formula; space group; system; method; remark; surface energy σ [J/m^2]
cubic InN (110) surface; F-43m, No. 216; 7.1 Å thick film; PBEsol; -; 1.45
TaVP2; Imm2; (010) surface, 4.9 Å film; PET-OMat-S (machine-learned potential); -; 2.55
monoclinic HfNb3Ti2C6 (100) surface; C2/m, No. 12; 19.9 Å thick film; AM05; doubtful: it includes the strain energy of another functional's geometry; 1.81
MnP-type PdSi; Pnma; (100) surface, 5.5 Å film; rev-vdW-DF2; doubtful: it includes the strain energy of another functional's geometry; 1.73
tetragonal Li4BaN2 (110) surface; I4_1/amd, No. 141; 6.8 Å thick film; PBE; -; 1.12
orthorhombic Rb4PCl (100) surface; Pmn2_1, No. 31; 8.0 Å thick film; PBE; doubtful: it includes the strain energy of another functional's geometry; 0.26
orthorhombic ordered Si0.5Ge0.5O2 (100) surface; Cmmm, No. 65; 9.2 Å thick film; rigid-ion Morse (force field); -; 2.07
cubic CaCd3 (111) surface; Pm-3m, No. 221; 13.2 Å thick film; PBEsol; -; 0.56
trigonal Mg3STe2 (11-20) surface; P-3m1, No. 164; 4.0 Å thick film; PBEsol; -; 0.41
monoclinic CsGeBr2Cl (010) surface; Cm, No. 8; 12.0 Å thick film; PBE; -; 0.06
tetragonal Pb3S2Se (110) surface; I4/mmm, No. 139; 12.0 Å thick film; MACE-MPA-0 (machine-learned potential); -; 0.13
tetragonal SnF2 (001) surface; -; 10.3 Å thick film; LDA; doubtful: it includes the strain energy of another functional's geometry; 0.39